First-principles data

AgEuSeF [#129], (100) slab, 10.2 Å thick film by r2SCAN meta-GGA → net magnetic moment 1.7 μB per atom
Mo2W4NbTa [#115], neutral W vacancy (site 1 of 3), 32-atom simulation cell, with respect to the elemental phases by GGA-PBEsol → formation energy 5.2 eV
Ir2Y5Sb [#140], La substituting for Y (3-fold site), dopant: La, 5% by HSE12s → density of states within about 0.4 eV of the Fermi level 0.715 states/eV per atom
Al2Pt4LaMg [#166], (11-20) slab, 10.7 Å thick film by r2SCAN+rVV10 → work function 4.2 eV
NaFeS2O8 [C2/m] by HISS (remark: not the ground state) → computed widest gap near the Fermi level 4.365 eV, computed gap between filled and empty levels 4.365 eV, largest spin moment on one atom 4.286 μB
Ag7Sn [Fm-3m], neutral Sn vacancy, 32-atom cell, Sn-rich by PET-OMat-S (machine-learned potential) → formation energy 0.9 eV
MgBa2SO6 [#225] by r2SCAN meta-GGA → volume 12 Å³ per atom
Pt2Hf2Se5Te3 [#6], neutral Te vacancy (site 3 of 3), simulation box of 24 atoms by GGA-PBEsol → density of states within about 0.4 eV of the Fermi level 0.292 states/eV per atom
Zn3Hg2SeTe4 [#160], (11-20) slab, 4.4 Å thick film by GGA-PBEsol → electron affinity 3.6 eV
gadolinium tritelluride [#63], 2D sheet, 2 monolayers by r2SCAN+D3(BJ) → net magnetic moment 1.7 μB per atom
FeZr6As2 [#157], Si substituting for As, sublattice concentration 1/6 by mBEEF (remark: doubtful: it includes the strain energy of another functional's geometry) → substitution energy 1.0 eV
HfTiSi4 [Pmma] by PET-OMat-S (machine-learned potential) → lowest optical phonon at the zone centre (negative if imaginary) 84.15 cm⁻¹
Cu5Rh [#155], (10-10) slab, 3.8 Å thick film by r2SCAN meta-GGA → surface energy 2.0 J/m²
Zn2Cd3MgS6 [#157] by HSE06 hybrid DFT → volume 23 Å³ per atom
Ga12Mn [#204] by HSE06 hybrid DFT → computed band gap 0.0 eV
MgPSe3, Te substituting for Se in a sheet, 1 in 24 by HISS → electron affinity 3.4 eV
K2H2SSe [#2] by r2SCAN meta-GGA → density 2.165 g/cm³, mean distance to the nearest neighbour 1.923 Å, lattice constant a 6.707 Å, lattice constant b 6.714 Å, lattice constant c 7.294 Å, mean distance from K to its 10 nearest neighbours 3.264 Å
HfZrVS6 [Cm], sheet, 1 layer by r2SCAN+D3(BJ)-ATM → ionization potential 6.4 eV
Co2CdF6 [#162], (10-10) slab, 4.5 Å thick film by HSE06 hybrid DFT → largest spin moment on one atom 2.620 μB
CuAu4Pd3 [#12], (010) slab, 8.0 Å thick film by HSE06 hybrid DFT → work function 5.3 eV
In8RhSc2 [#123], neutral In vacancy (site 3 of 3), simulation box of 33 atoms by HSE06 hybrid DFT → density of states within about 0.4 eV of the Fermi level 0.330 states/eV per atom
SnPd2Se3 [#147] by DFT-LDA → density of states within about 0.4 eV of the Fermi level 0.498 states/eV per atom
Al4Cu3PdLa2 [#21], Ag substituting for Cu (4-fold site), sublattice concentration 1/9 by optB86b-vdW (remark: doubtful: it includes the strain energy of another functional's geometry) → substitution energy 0.0 eV
Pt3Zn2 [R-3m], (10-11) surface, 7.3 Å film by HSE06 hybrid DFT → density of states within about 0.2 eV of the Fermi level 0.404 states/eV per atom